Computed values

ScVGe2Si2 (Amm2) by PBEsol -> density of states within about 0.2 eV of the Fermi level 0.326 states/eV per atom
MnP-type PtSi, (001) surface plane, 12.0-Å-thick slab by PBE -> density of states within about 0.2 eV of the Fermi level 0.298 states/eV per atom
Cu2NiSn (Cmcm), (001) surface, 4.3 Å film by RPBE (remark: doubtful) -> density of states within about 0.2 eV of the Fermi level 0.635 states/eV per atom
TiRu2Cu (P4/mmm, tetragonal), (110) surface plane, 6.5-Å-thick slab by LDA -> density of states within about 0.2 eV of the Fermi level 1.153 states/eV per atom
YCuAsP (P4/nmm, tetragonal), (100) surface plane, 7.6-Å-thick slab by PBEsol -> density of states within about 0.2 eV of the Fermi level 0.389 states/eV per atom
CoPtAl2 (P4/mmm, tetragonal), (110) surface plane, 6.4-Å-thick slab by LDA -> density of states within about 0.2 eV of the Fermi level 0.543 states/eV per atom, largest spin moment on one atom 0.002 μB
YNiAl (P-62m, hexagonal), (10-10) surface plane, 6.0-Å-thick slab by WC -> density of states within about 0.2 eV of the Fermi level 0.851 states/eV per atom
InGaNAs (P3m1, trigonal) by PBEsol -> density of states within about 0.2 eV of the Fermi level 0.105 states/eV per atom
Ag, slab model of the (0001) surface, approximately 7 Å thick by PBEsol (remark: doubtful) -> density of states within about 0.2 eV of the Fermi level 0.301 states/eV per atom
ZrTe2 (P-3m1, trigonal), 2D form, number of layers: 2 by LDA -> density of states within about 0.2 eV of the Fermi level 0.333 states/eV per atom
Mo, (111) surface plane, 5.4-Å-thick slab by LDA -> density of states within about 0.2 eV of the Fermi level 1.274 states/eV per atom
HfTiSe2Te2 (Pm) by r²SCAN+rVV10 -> density of states within about 0.2 eV of the Fermi level 0.279 states/eV per atom